First-principles data

At the TPSS level, ordered CaAs₂.₅P₀.₅ (No. 8) (remark: doubtful: it includes the strain energy of another functional's geometry) shows an enthalpy of mixing ΔH_mix from the C2/m end members CaAs₃ and CaP₃ of 11.00 meV per atom.